DFT results

[r2SCAN+rVV10 with HSE06 band edges] tetragonal TiAl₃(112)/c-BN(110) (remark: this method failed a lab check: a barrier's change between two metals on one substrate): electron barrier = 2.82 eV, hole barrier = 2.98 eV
[DFT (r2SCAN)] La3S4 on 3C-SiC(110): interface energy = 2.45 J/m²